Crystal  Symmetry  Case  Theory  Remark  Result
Ge$_{7}$Si$_{9}$  P3m1  -  DFT-PBE  -  enthalpy of formation 0.03 eV atom⁻¹
Al$_{4}$InN$_{5}$  R$\bar{3}$m  -  DFT-PBE  -  electron band mass 0.49 m_e
Ti$_{3}$AlC$_{2}$ MAX phase  -  biaxial ε$_{∥}$ = -2%, (0001) plane  DFT (r2SCAN)  doubtful: the average over energy may be far from the value at the Fermi level itself, and can even change the other way  density of electronic states g(E) within roughly 0.4 eV on either side of the Fermi level 0.309 states/eV per atom
PbAl$_{2}$ZrO$_{6}$  P4/mmm  -  DFT (r2SCAN)  -  mass density 7.319 g cm⁻³; average nearest-neighbor distance 1.986 Å; a-axis lattice constant 3.694 Å; cell length c 7.453 Å; Zr-site bond length averaged over the 12 nearest neighbours 2.501 Å